Computed values

Calculations on H at an interstitial site in amorphous Ga-Zn oxide (Ga:Zn = 5:1 at. ratio) (174-atom cell, configuration 6, Fermi energy at the conduction band edge, ½H2 reference) with DD-PBE0 (remark: a learned potential made the glass; not checked against measurements; includes a lasting rearrangement of the glass) yield a lowest formation energy over all sites for a hydroxyl next to two trapped electrons at charge -1 of -0.61 eV.

Calculations on hexagonal niobium disilicide with optB88-vdW yield a relaxed volume difference with respect to the rev-vdW-DF2 value of 1.4 %.

With HISS, we obtain for missing oxygen atom in amorphous Ga-Zn oxide with an Ga-to-Zn atomic ratio of 1:5 (Fermi level at the conduction band edge, relative to ½O2) (remark: a learned potential made the glass; not checked against measurements) a standard deviation across samples of the minimum formation energy plus long-range diffusion barrier, charge +2 of 0.38 eV.

With PBE0-D3(BJ)//ωB97X-D3(BJ), we obtain for the C2H5⁺ + F + 2e⁻ channel in electron ionization of gaseous C2H5F (parent molecule: fluoroethane) a thermochemical threshold at 0 K of 12.85 eV.

With LAK ΔSCF on r2SCAN geometries, we obtain for an O atom (neighbours Ga at 1.86 Å (which has 4 O), Zn at 1.88 Å (4 O), Zn at 1.98 Å (4 O)) in underdense amorphous InGaZnO4 of density 5.53 g/cm³ (quenched, defect-free, sample ID 5) (remark: not checked against measurements; a learned potential made the glass) an O 1s core-level binding energy shift relative to the O average in the defect-free film of -0.16 eV.

With r2SCAN + Boltzmann transport with electron-phonon scattering, we obtain for Sc3SnB [#221] (remark: this method missed its lab check) an intrinsic (phonon-limited) resistivity ρ at 295 K of 56.5 uOhm cm and a carrier mean free path of the electrons at 295 K, as the ρλ product over the electron-phonon resistivity of 10.4 nm.

Calculations on MoO2(C2H5)I* → MoO2I* + C2H5* on Mo(110) with optB88-vdW//rev-vdW-DF2 (remark: the same calculation in rev-vdW-DF2 missed its lab check) yield a forward activation barrier from the adsorbed reactant of 0.42 eV.

With PBEsol at r2SCAN's lattice, we obtain for Sn on Si's site next to interstitial F in diamond cubic Si [Fd-3m] (charge -1, C3v symmetry) a F–Si bond length at the defect (64-site supercell, single k-point) of 1.836 Å.

With RPBE on r2SCAN+rVV10 geometries, we obtain for one Y atom on free-standing monolayer h-BN with a four-atom hole (one N and its three neighbours) (remark: the same calculation in r2SCAN+rVV10 missed its lab check) an E_sheet + E_free atom − E_sheet+atom at the most stable site of 11.03 eV, a transition-state energy relative to the isolated atom, for passage through the sheet of -11.05 eV, an energy at the most stable site relative to an adatom on the pristine sheet of -11.08 eV and a transition-state energy for passing through the sheet, relative to an adatom on the pristine sheet of -11.11 eV.

Calculations on the CCHCHCCCHO + O → CCHCHCCCO + OH reaction with all species adsorbed on Ir(211) with r2SCAN+rVV10//rev-vdW-DF2 (remark: not checked against measurements) yield a reaction energy for separately adsorbed reactants and products of 0.09 eV.

With r2SCAN+rVV10, we obtain for a cell of 16 MgO formula units in the NaCl structure with 4 Be substituting for Mg (one quasirandom P1 structure, (111) film strained to match the NbN lattice in plane) (remark: not checked against measurements; the rock-salt cell is probably only metastable; the rock-salt cell is far from its ideal form; for one orientation of the dopants) an O-projected weight of the valence band edge of 0.97, a fractional contribution of oxygen to the conduction band edge of 0.57, a fractional contribution of magnesium to the conduction band edge of 0.35 and a fractional contribution of beryllium to the conduction band edge of 0.08.

Calculations on nitrogen interstitial at a coherent twin boundary (CTB) lying on (112) in W (tungsten) [#229] with RPBE on r2SCAN geometries (remark: not checked against measurements; may not be converged with the cell's size) yield a segregation energy for the most stable site in the planar fault, with negative values meaning binding of -1.617 eV.

With rev-vdW-DF2, we obtain for RhH(PF3)3 adsorbed on Rh(111) (remark: this method missed its lab check) a formation energy referenced to solid Rh and gas-phase HF, PH3 and H2 of -7.95 eV.

With transition-state theory on r2SCAN+rVV10, we obtain for MoO2Cl2 adsorbed on a full inhibitor layer of benzotriazole (bound by benzotriazole + OH* → C6H4N3* + H2O; 3.6 per nm²) on amorphous Al2O3 with 7.2 OH per 100 Å² of surface (at a gas pressure of 10 Pa, in a 1.11 nm² simulation cell) (remark: not checked against measurements; one patch of a glass that a learned potential made; the slab has a lower form; with estimated vibrations) a log10 of the equilibrium fractional coverage by the intact molecule at 400 °C, ignoring reactions of -9.6.

Calculations on Mg3Ru2 [#213] (structure optimized with r2SCAN) with r2SCAN + spin-orbit coupling yield a specific Sharvin conductance, (001) plane of 0.220 ×10¹⁵ S/m², a specific Sharvin conductance, (110) plane of 0.230 ×10¹⁵ S/m² and a specific Sharvin conductance, (111) plane of 0.243 ×10¹⁵ S/m².

Calculations on the Ru(C2H5)F4 + H → RuF4 + C2H6 reaction with all species adsorbed on Ru(0001) with harmonic transition-state theory on optB88-vdW//rev-vdW-DF2 (remark: the same calculation in rev-vdW-DF2 missed its lab check on barriers; only an estimate, as no saddle converged) yield a lg(kf/s⁻¹) at 200 °C, site-normalised, unit coverages of 3.0, a lg(kf/s⁻¹) at 300 °C, site-normalised, unit coverages of 4.9, a lg(kf/s⁻¹) at 400 °C, site-normalised, unit coverages of 6.2 and a log10 of the reverse rate constant in s⁻¹ at 300 °C, per site at unit coverages of 3.8.

Calculations on the initial uptake of HfCl4 after the inhibitor trimethoxy(phenyl)silane (100 Pa; a layer with a one-molecule gap in each cell wherever it stays) on clean (111) surface of copper in comparison with amorphous HfO2 bearing 6.7 OH per square nanometer (precursor pressure of 10 Pa) with transition-state theory on rev-vdW-DF2//r2SCAN+rVV10 (no better than guessing on published processes) (remark: this method missed its lab check on sticking probabilities; first steps on ideal surfaces, not a film's selectivity; one patch of a glass that a learned potential made; the limits are for a further step that takes 1 s or no time; this approach missed its lab check on selectivity; uptake on HfO2 is rough) yield a lower limit of log10 of the uptake-rate ratio Cu(111)/HfO2 at 150 °C of -8.8, a lower limit of log10 of the uptake-rate ratio Cu(111)/HfO2 at 250 °C of -10.2, a lower limit of log10 of the uptake-rate ratio Cu(111)/HfO2 at 350 °C of -11.1, an upper bound for the uptake rate on Cu(111) relative to that on HfO2, as log10, at 150 °C of 0.0, an upper bound for the uptake rate on Cu(111) relative to that on HfO2, as log10, at 250 °C of 0.0 and an upper bound for the uptake rate on Cu(111) relative to that on HfO2, as log10, at 350 °C of 1.0.

Calculations on the isolated neutral H–Sc diatomic system (scandium projectile, hydrogen target at rest, energies in the laboratory system, classical scattering by the repulsive branch of the lowest state identified) with scalar-relativistic r2SCAN (remark: not checked against measurements) yield a stopping cross section due to elastic nuclear collisions at 4560 eV of 159 eV Å², a stopping cross section due to elastic nuclear collisions at 13680 eV of 208 eV Å², a stopping cross section due to elastic nuclear collisions at 45599 eV of 208 eV Å² and a stopping cross section due to elastic nuclear collisions at 136797 eV of 165 eV Å².

With r2SCAN on r2SCAN+rVV10 geometries, we obtain for a slab model of the orthorhombic Pca21 HfO2 (001) surface (free-standing, 6 cation layers) (polar axis ∥ c, biaxial strain ε = +3%, 1 × (OH⁻ on the +P face, H⁺ on the −P face) added per 28 Å² surface cell) (remark: not checked against measurements; sensitive to the arrangement of H) a vacuum level on the side the polarization points toward minus that on the opposite side of 0.53 eV.

With r2SCAN, we obtain for Te on As's site at the As core of the 30° Shockley partial in GaAs [F-43m] (Burgers vector 1/6⟨112⟩, line along ⟨110⟩, glide plane (111), core structure: glide set, with its core atoms paired along the line, one defect per 16.0 Å of line) a distance between tellurium and its closest atom in the bulk, charge +1 of 2.68 Å and a Löwdin charge of Te in the bulk, charge state +1 of 0.30 e.

With HISS, we obtain for near-interfacial V_O defect with one H atom added, a-HfO2 on a-InGaZn4O7 (within non-crystalline HfO2, 1.8 Å from interface no. 1) (remark: one site in one model; the defect moves or rebonds away from this site; a lower structure may be missing; includes a wider rearrangement of the stack; not checked against measurements) an energy released on binding a free H atom, with the defect in charge state +2 both before and after of -0.29 eV.

With PBEsol, we obtain for Cu on Al's site in Al [Fm-3m] (remark: this method missed its lab check) a ΔEf at a hydrostatic volume change ΔV/V0 = -1.5% of -52 meV, a ΔEf at a hydrostatic volume change ΔV/V0 = +1.5% of 50 meV, a change in defect formation energy at -2% biaxial strain in the (111) plane of -75 meV, a change in defect formation energy at +2% biaxial strain in the (111) plane of 72 meV, a formation energy relative to the unstrained crystal at -1% strain under [100] uniaxial stress of -7 meV and a formation energy relative to the unstrained crystal at +1% strain under [100] uniaxial stress of 13 meV.

Calculations on gaseous WSCl2⁻ (doublet, anion of: dichlorosulfidotungsten) with r2SCAN-D4//ωB97X-D3(BJ) (remark: a ground state's spin is unsure) yield a change in electronic energy from doublet to quartet of -0.06 eV.

Calculations on ordinary Hf–O bond in the vicinity of the interface of amorphous HfO2 on amorphous In2O3 (2.0 Å into the amorphous HfO2 from interface 1, total charge 0, reaction: Hf-O + H2 → Hf-H + H-O) with HSE06 (remark: one path at one site in one model; an end point may not be fully relaxed; more than one step, with one saddle converged; not checked against measurements) yield a transition-state energy relative to the isolated neutral site and gas-phase H2 of 1.74 eV.

With LAK + Boltzmann transport with a constant mean free path, we obtain for La2Ni2In [#127] (structure optimized with r2SCAN) (remark: not checked against measurements) a three-axis average of the transverse orbital MR at a field-mean free path product of 100 T nm of 3.2 %, a three-axis average of the transverse orbital MR at a field-mean free path product of 1000 T nm of 64 %, a longitudinal orbital magnetoresistance Δρ/ρ at Bℓ = 100 T nm, averaged over three axes of 1.7 % and a longitudinal orbital magnetoresistance Δρ/ρ at Bℓ = 1000 T nm, averaged over three axes of 24 %.

With PBEsol, we obtain for a Mn dopant on an Al site (Mn_{Al}) in NiAl (nickel monoaluminide) [#221] a local magnetic moment of the Mn defect atom, positive when parallel to the cell's total moment of 3.24 μB.

Calculations on an O atom (bonded to 3 In and 1 Zn; 3.95 Å from the defect) at interstitial H (charge +1; as a hydroxyl; nearest metals In at 2.6 Å, In at 2.6 Å, Zn at 2.7 Å, Zn at 2.8 Å and Zn at 3.0 Å) in amorphous In-Zn oxide (In:Zn = 2:1) with r2SCAN (remark: such values missed their lab check; a learned potential made the glass; includes a lasting rearrangement of the glass; the sign means little, as η is near 1) yield an electric quadrupole coupling constant C_Q of the O-17 nucleus of 1.11 MHz and a quadrupolar asymmetry parameter ηQ of 0.92.

With harmonic transition-state theory on RPBE//rev-vdW-DF2, we obtain for the reaction Al(EtCp)I2* → AlI2* + (EtCp)* on Al/Co-terminated CoAl(110) (remark: a bond is so stretched that an adsorbate may be little more than its pieces; the program warned about an electronic state; the barrier may be far too high, as the path may not begin at the reactant's lowest pose) a log10 k_fwd (s⁻¹) at 200 °C of -1.0, a log10 k_fwd (s⁻¹) at 300 °C of 1.6, a log10 k_fwd (s⁻¹) at 400 °C of 3.4 and a log10 of the reverse rate constant in s⁻¹ at 300 °C, per site at unit coverages of -1.6.

With r2SCAN-D4//ωB97X-D3(BJ), we obtain for the gas-phase dissociative ionization e⁻ + Ir(EtCp)2 → Ir(EtCp) + EtCp⁺ + 2 e⁻ (remark: not checked against measurements; a ground state's spin is unsure) a thermochemical threshold at 0 K of 12.17 eV.

Calculations on the Σ27 (115)[1-10] symmetric tilt grain boundary in CsCl-type IrAl with r2SCAN (remark: not checked against measurements) yield a separation energy of 3.79 J/m2.

With HSE06, we obtain for O-site N in amorphous In-Ga mixed oxide ([In]:[Ga] = 1:2) (n-type limit (EF at the CBM), chemical potentials set by ½N2 and ½O2, original first shell of the O site: Ga at 1.82 Å, In at 2.10 and 2.21 Å) (remark: a learned potential made the glass; not checked against measurements, and a related check on crystals missed; one site in one model) a defect formation energy, q = +1 of 6.10 eV and a defect formation energy, q = -1 of 3.68 eV.

Calculations on a short-circuited SrNbO3/KNbO3/SrNbO3 (001) capacitor with a tetragonal P4mm film and SrO-terminated electrodes (tFE = 17 cation layers, NbO2-terminated, cubic perovskite SrNbO3 strained to the FE lattice, sharp interfaces, single domain) with PBEsol on r2SCAN+rVV10 geometries (remark: the same calculation in HSE06 missed its lab check; sensitive to the k-mesh; carriers spilled into the film in r2SCAN+rVV10, so barriers and fields reflect a pinned band edge, not the interface; rough, as the potential in the film isn't linear) yield an n-type Schottky barrier with polarisation pointing away from the interface of -0.51 eV, an electron Schottky barrier height with polarization pointing toward the interface of -0.42 eV, a hole barrier Φh at the interface with negative bound polarization charge of 2.04 eV and a Schottky barrier for holes ΦBp (P toward the contact) of 1.94 eV.